Computed values

trigonal Pb3S2Se in P-3m1 was studied in LAK (remark: doubtful: it includes the strain energy of another functional's geometry), where its formation energy from the elements equals -0.72 eV/atom.
Within SevenNet-0 (machine-learned potential), orthorhombic ordered Hf0.75Zr0.25O2 in Pmm2 is found to have a formation energy from the elements of -3.48 eV/atom.
triclinic ordered Hf0.5Zr0.5S2 in P-1 was studied in PET-OMat-S+D3(BJ) (machine-learned potential), where its formation energy from the elements equals -1.69 eV/atom.
CuPt-ordered GaP0.5As0.5 in R3m was studied in DFT (PBE), where its formation energy from the elements equals -0.37 eV/atom.
monoclinic GeTi3C3Sn in Pm was studied in DFT (PBEsol), where its formation energy from the elements equals 0.23 eV/atom.
orthorhombic La2YScO6 in Amm2 was studied in MACE-MPA-0 (machine-learned potential), where its formation energy from the elements equals -3.62 eV/atom.
cubic ordered Hf0.25Zr0.75C in P-43m was studied in DFT (PBE), where its formation energy from the elements equals -0.32 eV/atom.
Within DFT (LDA), rhombohedral ordered Ga0.6Al0.4Sb0.4As0.6 in R3m is found to have a formation energy from the elements of -0.24 eV/atom.
Within DFT (r2SCAN), tetragonal TaRuCo2 in P4/mmm is found to have a formation energy from the elements of -0.10 eV/atom.
A sheet of GaSe was studied in PBE+D3(BJ), where its formation energy from the elements equals -0.51 eV/atom.
Within DFT (PBEsol), cubic SrScIr4 in F-43m is found to have a formation energy from the elements of -0.42 eV/atom.
Within MACE-MPA-0 (machine-learned potential), monoclinic ordered PbS0.5Se0.5 in C2/m is found to have a formation energy from the elements of -0.56 eV/atom.
Within vdW-DF-C09, trigonal Mg3Sb2 (magnesium antimonide) in P-3m1 is found to have a formation energy from the elements of -0.38 eV/atom. When it is measured, the formation enthalpy is -0.6219 eV/atom (hexagonal, 298 K).
Ba2TiMoO6 in Fm-3m was studied in rSCAN (remark: doubtful: it includes the strain energy of another functional's geometry), where its formation energy from the elements equals -3.02 eV/atom.
tetragonal Y2AsPSe8 in I-4m2 was studied in vdW-DF-cx, where its formation energy from the elements equals -0.70 eV/atom.
rhombohedral ordered Mg0.6Zn0.4O in R-3m was studied in DFT (PBEsol), where its formation energy from the elements equals -2.21 eV/atom.